Compound	System	Theory	Remark	Rh 3d5/2 core-level binding energy (CLBE, Fermi-level reference, aligned to one measured peak) [eV]	ΔBE(Rh 3d5/2) vs. the substrate peak [eV]
Rh(111) (clean surface)	surface Rh atom (bonded to 9 Rh, and to C and Ga of the adsorbate; 0.2 Å above the adsorbate-free surface's top heavy atom) beside reacted GaEt3 (split into C2H5Ga (on Rh) and 2 × C2H5 (on Rh)), coverage = 1.01/nm2	PBEsol ΔSCF on r2SCAN+rVV10 geometries	its lab check passed, but had no case like this; other products may be lower	307.08	-0.14